Calculated properties

PBE run on ZnMg2STe2 (11-20) (P3m1, no. 156), 6.5 Å thick film finished: electron affinity χ = 3.60 eV
LDA run on cubic CdF2 (110), 15.2 Å thick film finished: electron affinity χ = 5.20 eV; vs observed: CdF2 (fluorite, Fm-3m): electron affinity 4 eV (single crystal, photoemission yield)
r2SCAN run on LiBaGaP2 (I-4m2), (100) surface, 7.9 Å film finished: electron affinity χ = 3.77 eV
PBE run on InAlN2, (010) film, about 12 Å thick (on the ordered crystal's own axes), with Ga for the outermost In finished: electron affinity χ = 4.14 eV
RPBE run on Sc2Ge2S5, 2D sheet finished: electron affinity χ = 4.91 eV
HSEsol run on ordered Al0.75In0.25As0.25Sb0.75 (11-20) (R3m, no. 160), 17.3 Å thick film finished: electron affinity χ = 4.16 eV
r2SCAN run on tetragonal scheelite BiVO4 (I41/a), (001) surface, 5.8 Å film finished: electron affinity χ = 4.62 eV
PBE run on InGa3P4 (P3m1), (11-20) surface, 5.9 Å film finished: electron affinity χ = 4.45 eV
PBEsol run on Zn3STe2 (010) (Cm, no. 8), 6.3 Å thick film finished: electron affinity χ = 3.74 eV
r2SCAN run on rutile TiO2 (001) (P42/mnm, no. 136), 8.8 Å thick film finished: electron affinity χ = 3.67 eV; vs observed: TiO2 (rutile, P42/mnm): electron affinity 3.9 eV (approximate)
LDA run on akimotoite (MgSiO3), (11-20) surface, 7.1 Å thick film finished: electron affinity χ = 3.37 eV
PBE run on PbSi2 (11-20) (P3m1, no. 156), 4.2 Å thick film finished: electron affinity χ = 4.31 eV